Calculated properties

Formula; Symmetry; System; Functional; Remark; Formation energy [eV atom⁻¹]; experimental value
trigonal InGaN2; #156; -; PET-MAD-S 1.6 (machine-learned potential); -; -0.3; -
cubic PbHfO3; Pm-3m; started as Pm-3m; DFT-PBE; -; -2.5; -
In3Ga4As3Sb4; R3m; -; DFT-PBE; -; -0.2; -
NbReS4; P-6m2; -; rVV10; -; -0.8; -
rhombohedral InGaAl2O6; #146; R3 chemical order, 62% hetero-pairs; DFT (LDA); doubtful: it includes the strain energy of another functional's geometry; -2.7; -
monoclinic Ge8SSe7; #6; -; r2SCAN+rVV10; -; -0.2; -
rhombohedral HgMnTe2; #160; -; PET-OMat-S (machine-learned potential); not the ground state; -0.1; -
cubic K3W4O12; #229; -; DFT (LDA); doubtful: it includes the strain energy of another functional's geometry; -2.7; -
orthorhombic Ba2ZrTiO6; #25; -; SevenNet-l3i5+D3(BJ) (machine-learned potential); -; -3.2; -
monoclinic ZrHf5N6; #12; -; SevenNet-0 (machine-learned potential); -; -1.8; -
Sn5Ge3; P-43m; -; DFT-PBEsol; -; 0.0; -
orthorhombic BaCrMnO4; #31; -; PBE+U; -; -2.5; -
orthorhombic NaGdTi2O6; #31; -; PBE+U; -; -3.4; -
rhombohedral Ag3CuBr4; #166; -; PBE+D3(BJ); doubtful: it includes the strain energy of another functional's geometry; -0.4; -
hexagonal Sc3In2Ga3; #187; -; DFT-PBE; -; -0.3; -
tetragonal ScGe2NbO8; #82; -; DFT-PBE; doubtful: it includes the strain energy of another functional's geometry; -2.3; -
tetragonal Sr2TiZrO6; #123; -; DFT-r2SCAN; doubtful: it includes the strain energy of another functional's geometry; -3.5; -
hexagonal Ca3Ag3AsP2; #189; P-62m chemical order, 44% hetero-pairs; DFT-PBEsol; -; -0.8; -
trigonal SnAsBr; #156; -; DFT-r2SCAN; doubtful: it includes the strain energy of another functional's geometry; -0.3; -
Co2CuAl5; Pm; -; DFT-PBE; -; -0.2; -
cubic Cr3Ga2C; #213; -; DFT-PBE; -; 0.0; -
fluorite-type SnO2; -; -; rev-vdW-DF2; -; -1.7; SnO2 (tetragonal, P42/mnm): formation enthalpy -581 kJ/mol (293 K)
rhombohedral V3GaO6; #146; -; PW91; doubtful: it includes the strain energy of another functional's geometry; -1.9; -
SrAl2ZrO6; P4/mmm; -; DFT-PBEsol; -; -3.0; -
tetragonal Ni6CuAl; #123; -; MACE-MPA-0 (machine-learned potential); -; -0.2; -
monoclinic HfZrGe2O8; #6; -; DFT-PBE; -; -2.4; -
Al2PAs; R3m; -; SevenNet-l3i5+D3(BJ) (machine-learned potential); -; -0.5; -
rhombohedral Hf2ZrTiN4; #160; -; SevenNet-0 (machine-learned potential); -; -1.8; -
TiSeTe; Pm; -; PET-MAD-S 1.6 (machine-learned potential); doubtful: it includes the strain energy of another functional's geometry; -1.0; -
orthorhombic GaAl2BN4; #39; -; PET-OMat-S (machine-learned potential); -; -1.0; -
rhombohedral TaW; #166; -; DFT (LDA); doubtful: it includes the strain energy of another functional's geometry; -0.1; -
cubic FeNi21InSi6; #216; -; DFT-PBE; -; -0.3; -